formula	symmetry	case	experiment	theory	result
Pb4SSeTe2	P2/m	-	-	GGA-PBE	polycrystalline shear modulus in the Voigt-Reuss-Hill approximation 25.56 GPa; E_VRH 64.12 GPa
Sn2PtS5Se	P3m1	-	-	PET-OMat-S+D3(BJ) (machine-learned potential)	polycrystalline shear modulus in the Voigt-Reuss-Hill approximation 23.90 GPa; E_VRH 60.02 GPa; elastic constant C11 141.5 GPa; elastic constant C12 42.98 GPa; elastic constant C13 19.02 GPa; elastic constant C33 30.70 GPa
CdSe	F-43m	on the lattice of CdS	CdSe (F-43m): Young's modulus 53 GPa (film, on GaSb (211)B substrate, nanoindentation); unstrained CdSe (P63mc): shear modulus 15 GPa (polycrystal, 298 K)	PET-OMat-S (machine-learned potential)	polycrystalline shear modulus in the Voigt-Reuss-Hill approximation 9.51 GPa; E_VRH 27.47 GPa; elastic constant C11 87.16 GPa; elastic constant C12 78.13 GPa; elastic constant C44 15.59 GPa
In5AlP4As2	Cm	-	-	MACE-MPA-0 (machine-learned potential)	polycrystalline shear modulus in the Voigt-Reuss-Hill approximation 27.95 GPa; E_VRH 73.71 GPa; ν_H 0.319; H_V (empirical estimate) 4.221 GPa; polycrystalline longitudinal sound velocity 4.788 km/s; transverse elastic wave velocity in the polycrystal 2.471 km/s
Cs2AgYCl6	Fm-3m	-	-	AM05	polycrystalline shear modulus in the Voigt-Reuss-Hill approximation 7.67 GPa; E_VRH 20.86 GPa; elastic constant C11 33.02 GPa; elastic constant C12 20.82 GPa; elastic constant C44 8.93 GPa
Pb	Fm-3m	-	shear modulus 5.59 GPa (cast), Young's modulus 16 GPa (thin rod), C11 49.66 GPa (fcc, single crystal, 296 K, adiabatic), C12 42.3 GPa (single crystal, 298 K, adiabatic), C44 14.8 GPa (single crystal, 298 K)	EAM (force field)	polycrystalline shear modulus in the Voigt-Reuss-Hill approximation 8.52 GPa; E_VRH 24.03 GPa; elastic constant C11 49.53 GPa; elastic constant C12 42.32 GPa; elastic constant C44 14.96 GPa
HfMoCAs	P3m1	-	-	PET-OMAD-S (machine-learned potential)	polycrystalline shear modulus in the Voigt-Reuss-Hill approximation 101.6 GPa; E_VRH 259.1 GPa; elastic constant C11 294.1 GPa; elastic constant C12 108.3 GPa; elastic constant C13 143.7 GPa; elastic constant C33 372.8 GPa
BiSb3SeTe5	R3m	-	-	PET-MAD-S 1.6+D3(BJ) (machine-learned potential)	polycrystalline shear modulus in the Voigt-Reuss-Hill approximation 18.29 GPa; E_VRH 46.19 GPa
TaSi4C5	P3m1	-	-	MACE-MPA-0 (machine-learned potential)	polycrystalline shear modulus in the Voigt-Reuss-Hill approximation 113.2 GPa; E_VRH 286.8 GPa; elastic constant C11 376.4 GPa; elastic constant C12 122.3 GPa; elastic constant C13 101.1 GPa; elastic constant C33 442.6 GPa
RhCuAl4	P4/mmm	-	-	PET-OMat-S (machine-learned potential)	polycrystalline shear modulus in the Voigt-Reuss-Hill approximation 44.82 GPa; E_VRH 118.2 GPa; elastic constant C11 182.6 GPa; elastic constant C12 34.45 GPa; elastic constant C13 89.80 GPa; elastic constant C33 203.5 GPa
Hf3Co4Ni2Si6	Fmmm	-	-	PET-OMat-S (machine-learned potential)	polycrystalline shear modulus in the Voigt-Reuss-Hill approximation 87.46 GPa; E_VRH 226.0 GPa; total-energy difference E − E(ordered F222) -5.535 meV per atom; ν_H 0.292; polycrystalline longitudinal sound velocity 5.841 km/s; transverse elastic wave velocity in the polycrystal 3.166 km/s
PbGe7	P3m1	-	-	PET-OMAD-S (machine-learned potential)	polycrystalline shear modulus in the Voigt-Reuss-Hill approximation 27.18 GPa; E_VRH 69.92 GPa; elastic constant C11 92.42 GPa; elastic constant C12 36.00 GPa; elastic constant C13 31.28 GPa; elastic constant C33 109.3 GPa